Relaxed structures from a DFT study of these cases:
- an O vacancy with added 2 F near the interface of amorphous Al2O3 on amorphous SiO2
- an O vacancy near the interface of amorphous Al2O3 on amorphous SiO2

They can include metastable forms and reference structures, such as a clean host or a free molecule. Learned potentials proposed many of the starting structures, and made any amorphous part.

A periodic cell (Al52F2O147Si35, charge +2), relaxed in r2SCAN:
236
Lattice="11 0 0 0 11 0 0 0 24.3453" pbc="T T T"
Al 2.384 8.373 0.039
Al 5.344 0.994 0.114
Al 2.487 2.9 0.136
O 2.861 6.342 0.185
Si 7.099 7.389 0.254
O 1.036 1.939 0.368
Si 8.875 5.124 0.397
O 4.182 8.7 0.357
O 4.059 2.147 0.495
Al 5.977 4.783 0.574
O 2.35 10.264 0.604
Al 0.862 0.203 0.754
Al 10.508 2.781 0.841
O 7.635 4.323 1.141
O 9.433 1.507 1.183
O 6.039 6.509 1.178
Al 9.813 7.749 1.21
O 8.056 8.264 1.276
O 9.55 6.012 1.618
Al 3.817 10.006 1.604
O 5.113 0.199 1.732
O 1.84 7.968 1.694
O 2.628 3.669 1.788
Al 2.369 6.29 1.923
O 5.423 4.07 2.075
Al 4.162 2.902 2.178
O 10.9 3.498 2.417
O 0.589 10.863 2.504
Al 8.486 1.205 2.559
O 10.47 8.531 2.578
Al 1.228 9.189 2.841
O 7.463 10.788 2.777
O 1.175 5.488 2.94
Al 5.424 6.746 2.909
Al 7.387 9.043 2.879
Al 7.103 4.069 2.977
Al 10.323 5.127 2.955
O 5.766 8.434 2.975
O 7.081 2.237 3.098
Al 5.916 0.836 3.25
Al 1.513 3.634 3.211
O 3.682 6.379 3.168
O 3.046 9.88 3.177
O 4.406 1.982 3.663
O 8.736 4.369 3.681
Al 0.291 0.853 3.941
O 1.66 1.95 3.911
O 6.35 5.577 3.941
O 9.547 1.269 3.977
O 8.339 8.332 4.158
O 10.134 6.256 4.288
Al 10.156 8.004 4.309
O 2.736 4.025 4.503
O 0.948 8.561 4.473
Al 3.849 10.292 4.675
O 5.535 10.83 4.68
Al 3.06 5.716 4.756
Al 3.153 2.316 5.031
Al 9.096 5.165 5.293
Al 9.344 2.214 5.448
O 10.852 3.1 5.425
O 0.214 10.853 5.471
O 3.55 8.801 5.607
O 2.995 0.535 5.652
Al 6.202 5.925 5.76
O 4.382 5.714 5.875
O 1.921 6.555 5.944
Al 7.882 8.199 5.948
Al 1.859 8.306 5.902
O 8.472 3.611 6.136
O 8.018 6.335 6.054
O 7.966 10.031 6.09
Al 6.526 0.046 6.192
O 6.096 7.7 6.182
O 9.882 8.337 6.161
Al 9.682 10.292 6.512
Al 1.567 0.083 6.568
O 6.627 1.691 6.575
O 10.326 5.429 6.647
O 9.46 1.108 6.811
O 3.498 2.966 6.892
Al 4.746 8.552 6.861
Al 10.764 3.791 7
O 6.097 4.582 7.011
Al 7.134 3.187 7.195
O 5.594 10.041 7.237
O 1.678 9.452 7.331
Al 4.326 4.596 7.377
Al 1.577 5.856 7.542
Al 9.689 6.851 7.51
O 1.331 4.134 7.634
O 1.149 1.31 7.734
O 8.368 8.038 8.113
Al 2.213 2.703 8.156
O 3.198 5.802 8.267
O 0.376 6.965 8.336
O 9.969 10.306 8.321
Al 10.393 1.164 8.386
O 10.096 2.994 8.454
O 4.038 8.751 8.509
O 8.918 5.728 8.847
O 7.458 3.39 8.972
Al 2.44 9.338 8.974
Al 5.667 9.736 8.981
O 4.588 4.122 9.231
Al 8.716 9.442 9.302
Al 9.078 4.051 9.418
Al 7.669 6.881 9.408
O 7.277 10.442 9.39
O 5.002 0.248 9.689
O 6.193 8.08 9.701
O 1.989 2.697 9.921
Al 6.148 4.009 9.989
Al 3.365 5.194 10.024
O 2.405 10.782 9.975
Al 0.652 6.834 10.069
O 10.847 0.999 10.212
O 1.546 5.341 10.219
O 1.945 8.08 10.197
O 6.596 5.71 10.381
Al 6.61 0.791 10.483
O 8.418 7.972 10.615
Al 1.612 1.2 10.823
O 8.282 1.334 10.8
O 9.782 4.178 11.01
O 4.036 6.632 10.971
O 9.475 9.974 10.971
O 6.022 2.627 11.142
O 10.43 7.357 11.15
Al 4.023 10.79 11.089
Si 9.614 0.593 11.231
Al 5.758 7.138 11.174
Al 1.381 3.927 11.366
Si 2.991 7.837 11.48
O 3.916 9.112 11.588
O 3.201 4.141 11.711
O 5.768 0.044 11.92
Si 9.676 8.58 11.948
O 3.011 0.846 12.097
O 0.894 2.348 12.205
O 7.621 4.104 12.483
Si 9.206 4.411 12.509
Si 6.443 3.056 12.702
O 0.815 4.975 12.679
O 2.136 7.306 12.704
O 6.214 7.716 12.711
F 10.996 9.141 12.688
O 9.986 0.799 12.771
F 9.266 5.876 13.058
O 8.684 8.469 13.194
O 5.247 3.933 13.343
Si 3.635 4.017 13.299
Si 10.753 2.089 13.397
Si 6.06 0.289 13.503
O 6.827 1.735 13.553
O 9.811 3.364 13.55
Si 1.62 6.013 13.589
Si 3.192 1.059 13.733
Si 7.176 8.446 13.78
O 3.073 2.65 13.98
O 3 5.273 14.1
O 6.838 10.03 14.076
O 4.62 0.483 14.195
O 2.097 0.174 14.494
O 0.663 6.568 14.736
O 0.161 1.751 14.899
O 7.104 7.738 15.222
Si 1.048 0.629 15.648
Si 10.968 6.582 16.185
O 0.196 10.405 16.201
O 9.803 5.464 16.387
O 10.29 8.025 16.472
O 1.846 1.318 16.843
Si 6.892 7.854 16.822
O 1.143 6.312 17.245
O 5.407 7.337 17.201
O 7.126 9.427 17.272
Si 10.665 9.354 17.308
O 7.792 6.717 17.539
O 8.162 1.185 17.598
O 1.726 3.773 17.644
Si 8.848 5.515 17.71
O 8.209 4.008 17.909
O 3.226 8.37 17.926
Si 1.878 2.258 18.136
O 9.444 9.984 18.137
Si 7.964 10.593 18.086
Si 1.879 5.274 18.217
O 3.434 5.726 18.224
Si 4.237 7.144 18.27
O 0.72 8.971 18.451
Si 8.009 2.527 18.567
O 3.3 2.035 18.879
O 9.758 6.044 18.953
Si 2.211 9.012 19.002
O 0.742 1.78 19.219
O 6.519 2.296 19.207
O 2.591 10.538 19.274
O 7.256 10.772 19.546
O 1.144 5.272 19.676
O 9.042 2.452 19.844
O 4.734 7.265 19.828
Si 3.316 0.805 19.936
Si 6.314 0.963 20.133
O 4.817 0.407 20.233
Si 10.695 5.752 20.241
O 2.348 8.115 20.346
Si 0.793 1.415 20.813
Si 3.679 7.506 21.044
O 9.77 4.714 21.062
O 2.373 1.245 21.208
Si 9.566 3.151 21.22
O 10.964 0.107 21.266
O 10.978 6.867 21.345
O 6.609 1.373 21.644
O 0.035 2.586 21.629
O 3.364 6.182 21.905
O 4.297 8.608 22.052
O 9.895 8.993 22.111
O 8.516 2.892 22.423
Si 10.091 10.538 22.519
Si 10.99 7.881 22.585
O 8.674 0.278 22.704
Si 7.692 1.55 22.808
O 1.492 8.367 22.926
O 2.45 4.071 23.257
Si 3.409 5.354 23.287
Si 5.05 9.137 23.343
O 5.131 10.71 23.359
O 6.461 8.351 23.515
O 4.931 4.882 23.599
O 7.973 6.202 23.878
O 10.437 7.37 24.018
O 10.806 10.525 23.952
O 6.867 1.747 24.181
O 9.991 4.141 24.218

A periodic cell (Al52F2O147Si35, charge +3, net moment 1 μB), relaxed in r2SCAN:
236
Lattice="11 0 0 0 11 0 0 0 24.3453" pbc="T T T"
Al 2.335 8.452 0.029
Al 5.327 1.042 0.062
Al 2.429 2.885 0.113
O 2.842 6.384 0.205
O 0.952 1.952 0.316
Si 7.06 7.425 0.255
O 4.126 8.787 0.333
O 4.037 2.183 0.43
Si 8.82 5.163 0.403
Al 5.917 4.819 0.591
O 2.259 10.335 0.606
Al 0.74 0.246 0.789
Al 10.458 2.809 0.86
O 9.443 1.489 1.227
O 7.581 4.371 1.162
O 5.991 6.552 1.178
Al 9.796 7.8 1.199
O 8.032 8.293 1.27
O 9.504 6.058 1.614
Al 3.751 10.098 1.562
O 5.068 0.264 1.692
O 1.81 8.046 1.685
O 2.552 3.53 1.809
Al 2.341 6.385 1.927
Al 4.13 2.878 2.146
O 5.359 4.087 2.082
O 10.847 3.509 2.445
Al 8.431 1.215 2.559
O 10.459 8.594 2.566
O 0.58 10.96 2.573
O 7.405 10.8 2.751
Al 10.28 5.154 2.925
O 1.151 5.508 2.858
Al 5.395 6.795 2.909
Al 7.383 9.054 2.885
Al 1.218 9.262 2.85
Al 7.06 4.104 2.982
O 5.76 8.469 3.006
O 7.021 2.261 3.065
Al 5.878 0.85 3.213
Al 1.476 3.704 3.2
O 3.654 6.435 3.174
O 3.034 9.944 3.155
O 4.304 1.966 3.653
O 8.678 4.379 3.733
O 6.311 5.615 3.927
Al 0.141 0.865 4.028
O 9.39 1.194 4.056
O 1.422 2.09 4.178
O 8.35 8.342 4.157
O 10.157 6.276 4.26
Al 10.173 8.021 4.296
O 2.732 4.065 4.482
O 0.966 8.581 4.462
Al 3.842 10.334 4.652
O 5.532 10.886 4.681
Al 3.089 5.747 4.763
Al 3.117 2.361 5.074
Al 9.14 5.219 5.273
O 10.657 3.019 5.372
O 0.191 10.822 5.503
O 2.97 0.557 5.627
Al 8.982 2.008 5.573
O 3.581 8.836 5.579
Al 6.203 5.948 5.737
O 4.394 5.761 5.904
O 1.923 6.557 5.906
Al 7.921 8.189 5.95
Al 1.893 8.304 5.886
Al 6.616 0.041 6.111
O 8.023 6.315 6.059
O 8.029 10.018 6.101
O 7.127 1.735 6.189
O 6.13 7.734 6.182
O 9.903 8.306 6.163
O 8.705 3.67 6.325
Al 1.57 0.065 6.567
O 10.426 5.447 6.621
Al 9.739 10.221 6.592
Al 4.794 8.639 6.828
O 9.53 1.044 6.924
O 3.501 2.955 6.881
O 6.091 4.484 6.881
Al 10.575 3.726 7.027
Al 7.211 3.217 7.192
O 5.651 10.145 7.226
O 1.705 9.436 7.316
Al 4.311 4.593 7.362
Al 1.429 5.763 7.433
O 1.228 4.016 7.503
Al 9.708 6.83 7.528
O 1.172 1.26 7.762
Al 2.178 2.696 8.142
O 8.402 8.012 8.12
O 3.061 5.665 8.217
O 0.364 6.939 8.341
O 10.042 10.224 8.392
Al 10.447 1.103 8.473
O 4.091 8.789 8.463
O 10.096 2.936 8.557
O 8.903 5.664 8.815
O 7.435 3.345 8.958
Al 2.49 9.341 8.955
Al 5.731 9.721 8.981
O 4.628 4.16 9.195
Al 7.683 6.856 9.403
Al 8.765 9.394 9.358
O 7.341 10.425 9.404
Al 9.067 4.013 9.479
O 5.071 0.245 9.691
O 6.236 8.051 9.678
O 2.008 2.701 9.91
Al 6.149 3.999 10.009
Al 3.337 5.166 9.99
O 2.464 10.784 9.964
Al 0.676 6.841 10.063
O 1.528 5.329 10.246
O 1.984 8.076 10.16
O 10.901 0.944 10.271
O 6.632 5.683 10.391
Al 6.666 0.77 10.51
O 8.474 7.926 10.622
Al 1.667 1.197 10.833
O 8.336 1.33 10.814
O 4.05 6.608 10.917
O 9.488 9.957 11.048
O 9.768 4.192 11.053
Al 5.77 7.132 11.144
Al 4.069 10.778 11.08
O 6.068 2.628 11.163
O 10.476 7.399 11.156
Si 9.651 0.576 11.287
Al 1.395 3.926 11.392
Si 3.023 7.821 11.444
O 3.964 9.088 11.551
O 3.222 4.127 11.705
O 5.802 0.032 11.931
Si 9.756 8.585 12.027
O 3.055 0.836 12.094
O 0.921 2.344 12.213
O 7.639 4.117 12.557
Si 9.221 4.423 12.562
Si 6.472 3.052 12.733
O 0.841 4.959 12.713
O 2.165 7.292 12.668
O 6.247 7.709 12.681
O 10.012 0.806 12.823
F 0.054 9.151 12.778
F 9.307 5.888 13.103
O 8.719 8.44 13.227
Si 3.654 4.009 13.297
Si 10.792 2.102 13.423
O 5.262 3.915 13.357
Si 6.09 0.278 13.517
O 6.859 1.722 13.568
O 9.846 3.371 13.585
Si 1.66 6.015 13.586
Si 3.223 1.052 13.733
Si 7.191 8.427 13.769
O 3.089 2.642 13.978
O 3.04 5.277 14.094
O 6.868 10.013 14.076
O 4.648 0.476 14.204
O 2.124 0.161 14.484
O 0.714 6.592 14.735
O 0.221 1.775 14.922
O 7.085 7.718 15.212
Si 1.083 0.618 15.642
Si 10.995 6.576 16.17
O 0.201 10.404 16.175
O 9.824 5.46 16.357
O 10.309 8.014 16.465
Si 6.897 7.842 16.81
O 1.891 1.271 16.854
O 1.151 6.286 17.247
O 5.424 7.311 17.225
O 7.131 9.412 17.267
Si 10.677 9.355 17.282
O 7.81 6.708 17.519
O 8.171 1.172 17.57
O 1.702 3.735 17.661
Si 8.864 5.498 17.674
O 8.22 3.996 17.864
O 3.221 8.313 17.911
Si 1.888 2.219 18.14
O 9.452 9.972 18.116
Si 7.973 10.584 18.069
Si 1.883 5.24 18.213
O 3.444 5.679 18.217
Si 4.24 7.098 18.278
O 0.734 8.99 18.431
Si 8.021 2.519 18.527
O 3.304 2.031 18.904
O 9.761 6.011 18.935
Si 2.224 8.996 18.98
O 0.754 1.7 19.216
O 6.534 2.293 19.175
O 2.648 10.511 19.245
O 7.279 10.776 19.535
O 1.157 5.264 19.678
O 9.059 2.456 19.805
O 4.715 7.237 19.839
Si 3.339 0.781 19.934
Si 6.332 0.967 20.11
O 4.843 0.398 20.231
Si 10.704 5.745 20.223
O 2.332 8.11 20.333
Si 0.811 1.384 20.816
Si 3.658 7.505 21.047
O 9.785 4.707 21.055
O 2.382 1.182 21.213
Si 9.585 3.139 21.182
O 10.962 6.874 21.319
O 10.937 0.137 21.361
O 6.618 1.415 21.614
O 0.071 2.601 21.584
O 3.322 6.199 21.922
O 4.274 8.628 22.035
O 9.878 8.994 22.084
O 8.569 2.852 22.402
Si 10.975 7.878 22.563
Si 10.043 10.522 22.58
O 8.617 0.242 22.73
Si 7.686 1.553 22.797
O 1.467 8.375 22.907
O 2.387 4.112 23.291
Si 3.364 5.381 23.31
Si 5.018 9.181 23.32
O 5.113 10.754 23.313
O 6.422 8.393 23.523
O 4.887 4.901 23.607
O 7.926 6.235 23.875
O 10.4 7.386 23.996
O 10.712 10.448 24.031
O 6.861 1.785 24.161
O 9.922 4.16 24.239

A periodic cell (Al52F2O147Si35, charge +4), relaxed in r2SCAN:
236
Lattice="11 0 0 0 11 0 0 0 24.3453" pbc="T T T"
Al 2.419 8.295 0.049
Al 5.322 0.977 0.135
Al 2.497 2.903 0.175
O 2.865 6.307 0.197
Si 7.111 7.351 0.223
O 4.217 8.643 0.342
O 1.065 1.912 0.375
Si 8.878 5.08 0.422
O 4.067 2.157 0.547
Al 5.985 4.755 0.605
O 2.391 10.197 0.6
Al 0.932 0.167 0.715
Al 10.536 2.761 0.821
O 9.403 1.51 1.072
O 7.644 4.294 1.201
O 6.06 6.489 1.175
Al 9.823 7.691 1.224
O 8.074 8.236 1.235
Al 3.859 9.925 1.615
O 5.105 0.165 1.737
O 9.545 5.954 1.66
O 1.876 7.92 1.714
O 2.604 3.681 1.83
Al 2.382 6.23 1.946
O 5.418 4.088 2.129
Al 4.145 2.926 2.224
O 10.902 3.489 2.396
Al 8.474 1.199 2.461
O 0.632 10.852 2.466
O 10.502 8.525 2.55
O 7.463 10.792 2.711
Al 7.374 9.057 2.779
Al 1.263 9.167 2.827
Al 5.443 6.748 2.897
O 5.752 8.452 2.915
Al 7.084 4.056 3.021
Al 10.36 5.096 3.001
O 1.181 5.485 3.012
O 7.083 2.219 3.091
Al 5.916 0.823 3.232
O 3.714 6.358 3.171
O 3.056 9.857 3.181
Al 1.487 3.644 3.298
O 4.406 1.963 3.676
O 9.59 1.317 3.846
Al 0.304 0.835 3.881
O 8.708 4.164 3.877
O 1.636 1.962 3.998
O 6.412 5.623 3.963
O 8.342 8.402 4.071
O 10.034 6.295 4.231
Al 10.157 8.037 4.281
O 2.812 4.019 4.509
O 0.933 8.59 4.484
Al 3.862 10.295 4.668
O 5.55 10.843 4.682
Al 3.101 5.72 4.764
Al 3.188 2.319 5.068
Al 9.299 2.568 5.064
O 10.838 3.464 5.178
Al 9.133 5.287 5.35
O 0.236 10.867 5.42
O 3.564 8.808 5.602
O 3.023 0.531 5.659
Al 6.219 5.983 5.784
Al 7.88 8.294 5.794
O 4.403 5.801 5.919
O 1.922 6.553 5.884
Al 1.882 8.297 5.893
O 8.051 6.445 6.136
O 6.131 7.786 6.14
O 9.8 8.407 6.137
O 7.954 10.117 6.078
Al 6.501 0.113 6.2
O 8.657 3.759 6.338
Al 9.665 10.498 6.342
O 9.604 1.375 6.522
O 6.761 1.764 6.528
Al 1.587 0.072 6.554
O 10.422 5.559 6.667
O 3.514 2.982 6.904
Al 10.582 3.802 6.921
Al 4.759 8.588 6.86
O 6.115 4.587 6.964
Al 7.208 3.254 7.234
O 5.576 10.095 7.249
O 1.686 9.448 7.32
Al 4.321 4.622 7.385
Al 1.407 5.789 7.407
O 1.209 4.054 7.514
Al 9.686 6.955 7.531
O 1.166 1.317 7.692
Al 2.18 2.741 8.121
O 9.933 10.553 8.138
O 3.031 5.686 8.233
Al 10.439 1.289 8.307
O 0.39 7.036 8.303
O 10.076 3.029 8.491
O 8.604 8.136 8.451
O 4.068 8.715 8.522
O 8.937 5.765 8.858
O 7.46 3.446 9.01
Al 2.458 9.313 8.96
Al 5.685 9.744 9
Al 8.729 9.743 9.113
O 4.622 4.213 9.229
O 7.258 10.616 9.275
Al 9.078 4.099 9.458
Al 7.761 6.939 9.552
O 4.974 0.23 9.719
O 6.363 8.179 9.809
O 1.957 2.699 9.893
Al 6.157 4.084 10.026
Al 3.303 5.177 10.006
Al 0.64 6.816 9.995
O 2.391 10.748 9.973
O 10.818 0.939 10.169
O 1.883 8.087 10.216
O 1.471 5.331 10.259
O 6.608 5.779 10.422
Al 6.558 0.862 10.495
Al 1.601 1.185 10.791
O 8.258 1.341 10.826
O 4.003 6.636 10.943
O 9.337 9.898 10.893
O 9.763 4.245 11.049
O 6.017 2.663 11.146
O 8.794 7.395 11.089
O 10.298 7.408 11.079
Al 4.004 10.761 11.113
Si 9.584 0.573 11.193
Al 5.715 7.211 11.17
Al 1.337 3.908 11.393
Si 2.946 7.814 11.485
O 3.904 9.072 11.61
O 3.164 4.14 11.699
O 5.764 0.052 11.934
O 2.991 0.843 12.085
Si 9.667 8.691 12.056
O 0.841 2.301 12.17
O 7.59 4.16 12.509
Si 9.188 4.407 12.561
F 0.076 9.193 12.576
O 9.992 0.688 12.731
Si 6.431 3.084 12.718
O 0.79 4.905 12.749
O 2.054 7.266 12.675
O 6.328 7.766 12.678
F 9.32 5.84 13.191
O 5.21 3.925 13.349
Si 3.602 4.02 13.291
O 8.739 8.66 13.332
Si 10.716 2.011 13.373
Si 6.039 0.328 13.519
O 9.737 3.256 13.519
O 6.831 1.759 13.553
Si 1.595 5.98 13.611
Si 3.16 1.075 13.72
Si 7.177 8.508 13.826
O 3.001 2.663 13.959
O 3.004 5.291 14.097
O 6.778 10.064 14.138
O 4.599 0.547 14.195
O 2.086 0.153 14.472
O 0.654 6.57 14.757
O 0.117 1.679 14.876
O 7.105 7.746 15.238
Si 1.036 0.586 15.632
Si 10.958 6.552 16.205
O 0.206 10.347 16.192
O 9.794 5.432 16.402
O 10.268 7.988 16.509
O 1.827 1.285 16.825
Si 6.887 7.837 16.838
O 5.4 7.311 17.206
O 1.134 6.277 17.264
Si 10.66 9.328 17.317
O 7.118 9.4 17.313
O 8.132 1.165 17.616
O 7.782 6.693 17.554
O 1.696 3.728 17.651
Si 8.837 5.483 17.721
O 8.184 3.986 17.92
O 3.187 8.275 17.919
Si 1.86 2.21 18.127
O 9.44 9.978 18.135
Si 7.954 10.575 18.112
Si 1.873 5.224 18.219
O 3.437 5.657 18.22
Si 4.23 7.075 18.272
O 0.707 8.953 18.474
Si 7.994 2.509 18.58
O 3.279 1.993 18.881
O 9.739 5.996 18.977
Si 2.207 8.963 19.002
O 0.721 1.715 19.204
O 6.513 2.277 19.244
O 2.642 10.479 19.232
O 7.26 10.754 19.579
O 1.149 5.241 19.684
O 4.727 7.22 19.824
Si 3.312 0.759 19.93
O 9.033 2.436 19.851
Si 6.31 0.937 20.163
Si 10.703 5.717 20.25
O 4.814 0.391 20.268
O 2.348 8.082 20.358
Si 0.768 1.344 20.793
O 9.794 4.673 21.084
Si 3.692 7.48 21.051
O 10.9 0.055 21.233
O 2.34 1.147 21.195
Si 9.573 3.111 21.23
O 10.982 6.837 21.35
O 0.033 2.521 21.629
O 6.612 1.37 21.671
O 3.384 6.166 21.928
O 4.305 8.606 22.033
O 9.88 8.938 22.16
O 8.525 2.845 22.436
Si 10.07 10.495 22.519
Si 10.99 7.829 22.605
O 8.647 0.22 22.738
Si 7.693 1.513 22.851
O 1.488 8.336 22.947
O 2.459 4.045 23.268
Si 3.425 5.322 23.299
Si 5.07 9.112 23.329
O 5.156 10.686 23.372
O 6.477 8.308 23.477
O 4.942 4.844 23.627
O 7.985 6.145 23.884
O 10.834 10.523 23.929
O 10.46 7.293 24.038
O 6.855 1.73 24.21
O 9.986 4.112 24.201

A periodic cell (Al52F2O147Si35), relaxed in r2SCAN:
236
Lattice="11 0 0 0 11 0 0 0 24.3453" pbc="T T T"
Al 2.389 8.411 0.045
Al 5.352 0.993 0.137
Al 2.498 2.904 0.143
O 2.871 6.337 0.199
Si 7.129 7.42 0.236
O 1.044 1.945 0.361
Si 8.901 5.158 0.412
O 4.196 8.698 0.35
O 4.076 2.158 0.508
Al 5.993 4.817 0.577
O 2.392 10.29 0.602
Al 0.884 0.206 0.755
Al 10.516 2.806 0.841
O 7.647 4.35 1.129
O 9.441 1.532 1.172
O 6.07 6.545 1.165
Al 9.85 7.762 1.236
O 8.092 8.316 1.238
Al 3.847 9.991 1.623
O 5.137 0.186 1.743
O 9.538 6.04 1.654
O 1.869 7.999 1.697
O 2.634 3.695 1.768
Al 2.381 6.314 1.931
O 5.434 4.109 2.071
Al 4.17 2.947 2.181
O 10.918 3.537 2.398
O 0.624 10.858 2.505
Al 8.508 1.269 2.565
O 10.519 8.531 2.605
Al 7.407 9.098 2.823
O 7.495 10.84 2.782
O 1.189 5.533 2.95
Al 5.436 6.781 2.903
O 5.79 8.475 2.927
Al 1.262 9.185 2.883
Al 7.132 4.114 2.993
Al 10.32 5.143 2.993
O 7.086 2.275 3.099
Al 1.515 3.678 3.199
O 3.691 6.434 3.168
O 3.071 9.86 3.192
Al 5.929 0.861 3.265
O 4.422 1.989 3.633
O 8.76 4.377 3.688
Al 0.326 0.868 3.919
O 1.661 1.99 3.896
O 6.376 5.623 3.911
O 9.606 1.357 3.964
O 8.378 8.391 4.082
O 10.167 6.27 4.323
Al 10.193 7.999 4.332
O 2.768 4.063 4.431
O 0.981 8.553 4.523
Al 3.867 10.273 4.698
O 5.551 10.822 4.685
Al 3.037 5.753 4.762
Al 3.166 2.334 4.989
Al 9.127 5.197 5.343
Al 9.415 2.386 5.397
O 10.878 3.338 5.392
O 0.255 10.902 5.459
O 3.003 0.533 5.606
O 3.568 8.804 5.65
Al 6.228 5.953 5.749
O 4.42 5.699 5.792
Al 7.881 8.227 5.8
O 8.003 6.402 5.992
Al 1.875 8.324 5.981
O 8.381 3.652 6.063
O 2.009 6.58 6.096
O 6.098 7.742 6.146
O 7.984 10.055 6.102
Al 6.505 0.028 6.229
O 9.84 8.36 6.172
Al 9.701 10.44 6.438
Al 1.603 0.153 6.593
O 6.548 1.672 6.584
O 9.502 1.253 6.736
O 3.551 2.958 6.685
O 10.288 5.489 6.729
Al 4.742 8.527 6.928
Al 10.999 3.948 7.005
O 6.111 4.601 7.007
Al 7.103 3.167 7.136
Al 4.355 4.556 7.244
O 5.633 9.99 7.293
O 1.702 9.521 7.361
O 1.574 4.246 7.647
Al 9.813 6.944 7.592
O 1.274 1.474 7.694
Al 1.872 5.957 7.824
Al 2.527 2.82 8.232
O 10.144 10.507 8.185
Al 10.516 1.338 8.322
O 3.585 5.901 8.299
O 10.15 3.139 8.372
O 0.509 7.022 8.368
O 8.766 8.167 8.492
O 4.018 8.76 8.569
O 8.697 5.732 8.733
O 7.357 3.292 8.943
O 4.263 3.644 8.98
Al 2.437 9.398 9.029
Al 5.753 9.616 9.04
Al 8.959 9.742 9.227
Al 8.959 4.085 9.275
O 7.356 10.442 9.35
Al 7.908 7.058 9.572
O 5.084 0.156 9.72
O 6.312 7.957 9.701
Al 5.841 3.675 9.835
O 1.919 2.767 9.918
O 2.429 10.905 9.937
Al 3.749 5.373 10.095
O 1.756 5.489 10.083
Al 0.663 6.914 10.147
O 10.825 1.055 10.182
O 1.86 8.242 10.341
O 5.64 5.3 10.428
Al 6.679 0.679 10.544
O 10.081 7.173 10.747
Al 1.572 1.282 10.796
O 9.657 4.179 10.875
O 9.536 9.881 10.864
O 8.299 1.256 10.981
O 5.959 2.466 11.14
O 4.005 6.903 11.06
Al 4.014 10.878 11.084
Si 9.659 0.442 11.23
Al 1.525 4.027 11.234
O 7.811 6.788 11.309
Al 5.887 6.983 11.259
Si 2.956 8.007 11.623
O 3.303 4.194 11.674
O 3.7 9.366 11.825
O 3.043 1.018 12.041
O 5.79 10.973 11.967
Si 9.229 7.438 12.142
O 0.918 2.457 12.167
O 7.531 4.091 12.44
Si 9.108 4.28 12.356
O 0.867 5.112 12.495
O 10.2 0.688 12.734
Si 6.397 2.987 12.667
O 2.127 7.437 12.859
O 5.834 7.734 12.856
F 9.294 5.788 13.015
F 10.579 7.812 12.962
O 8.348 8.398 13.113
Si 10.798 2.083 13.317
Si 3.644 4.039 13.279
O 9.761 3.304 13.416
O 5.237 3.84 13.386
Si 6.018 0.282 13.541
O 6.836 1.706 13.559
Si 1.631 6.047 13.556
Si 3.157 1.142 13.68
Si 6.904 8.424 13.832
O 2.993 2.719 13.982
O 3.022 5.309 14.046
O 4.574 0.593 14.189
O 6.679 10.012 14.227
O 2.042 0.223 14.391
O 0.703 6.323 14.824
O 0.149 1.829 14.864
O 6.988 7.698 15.279
Si 1.018 0.664 15.573
O 0.155 10.438 16.123
Si 10.993 6.52 16.235
O 10.371 8.006 16.42
O 9.788 5.45 16.457
O 1.853 1.296 16.781
Si 6.834 7.821 16.876
Si 10.664 9.368 17.235
O 5.384 7.222 17.271
O 7.036 9.401 17.331
O 1.111 6.283 17.366
O 8.138 1.175 17.609
O 7.802 6.737 17.59
O 1.659 3.717 17.677
Si 8.837 5.521 17.779
O 3.166 8.244 17.89
O 8.194 4.01 17.96
O 9.403 9.946 18.041
Si 1.856 2.186 18.11
Si 7.929 10.574 18.083
Si 1.833 5.198 18.296
O 3.398 5.626 18.314
Si 4.189 7.054 18.307
O 0.718 9.063 18.405
Si 8.007 2.514 18.593
O 3.281 1.999 18.859
O 9.746 6.043 19.023
Si 2.208 8.98 18.954
O 0.732 1.625 19.163
O 6.519 2.293 19.234
O 2.724 10.471 19.18
O 7.269 10.768 19.564
O 1.093 5.164 19.747
Si 3.334 0.759 19.906
O 9.052 2.415 19.856
O 4.683 7.254 19.855
Si 6.339 0.966 20.169
O 4.834 0.436 20.275
Si 10.659 5.695 20.318
O 2.304 8.122 20.33
Si 0.776 1.352 20.78
O 9.687 4.679 21.113
Si 3.627 7.528 21.063
O 2.351 1.128 21.165
Si 9.603 3.099 21.234
O 10.879 0.121 21.293
O 0.007 6.787 21.422
O 0.131 2.628 21.521
O 6.665 1.368 21.668
O 3.338 6.201 21.924
O 4.282 8.637 22.042
O 9.928 8.936 22.13
O 8.665 2.731 22.492
Si 0.03 7.849 22.623
Si 10.075 10.475 22.559
O 8.613 0.119 22.792
Si 7.731 1.464 22.86
O 1.537 8.357 22.914
O 2.487 4.06 23.247
Si 3.417 5.363 23.301
Si 5.05 9.148 23.336
O 5.134 10.72 23.363
O 6.463 8.359 23.489
O 4.954 4.916 23.592
O 8.017 6.24 23.872
O 10.84 10.499 23.964
O 10.524 7.354 24.077
O 6.882 1.724 24.206
O 10.018 4.184 24.225
